First-principles data

## c-In2O3, vacancy–Mo defect pair (V_In–Mo_In), charge +1, spin 1/2, on the In site with 6 O at a mean 2.18 Å and the In site with 6 O at a mean 2.19 Å, about C1 symmetry, nucleus: In with 6 O at 2.11 to 2.27 Å, 2.22 Å from the atom with the most spin
DD-PBE0 on HSE06 geometries results
remark: this charge is never the stable one; the isotropic part lacks core polarization
¹¹⁵In isotropic hyperfine constant: -72.3 MHz
¹¹⁵In dipolar hyperfine coupling T (A∥ = A_iso + 2T): -2.53 MHz